## In2Ga3Al3P8 in Pm, #6
DFT-HSE06 results
calculated widest gap in the density of states around EF: 2.149 eV
calculated occupied-unoccupied gap: 2.149 eV

## Co2Pd9Au in P4/mmm, #123, Mn-for-Co substitution (Mn_Co), substitution level 1/8
DFT-r2SCAN results
remark: doubtful: it includes the strain energy of another functional's geometry
ΔE_sub: -1.65 eV

## Sr3Ni4Sb4 in I-42m, #121, La-for-Sr substitution (La_Sr), substitution level 1/9
optB88-vdW results
remark: doubtful: it includes the strain energy of another functional's geometry
ΔE_sub: 0.08 eV

## Ta3V2Mo3 in Immm, (010) surface, 11.2 Å film
HSE12s results
E_vac − EF: 4.85 eV